Task: estimate the r2SCAN+rVV10 result for orthorhombic LaAsS (Pnma).
Answer: ΔH$_f$ -1.9 eV per atom

Q: What does r²SCAN give for trigonal Sc$_2$ThN$_3$ (P-3m1)?
A: The ΔH$_f$ is -1.9 eV per atom.